First-principles data

## anatase modification of TiO2, (100) film at -3% biaxial strain, space group Imma
DFT-PBEsol results
remark: not checked against measurements; its symmetry isn't settled
strain energy referenced to the fully relaxed, stress-free cell: 64.4 meV per formula unit
mean in-plane stress (positive for tension): -11.0 GPa